Calculated properties

Mn2CoGe (F-43m), Rh_Co center, sublattice concentration 1/8; GGA-PBEsol (remark: doubtful); ΔE_sub -0.22 eV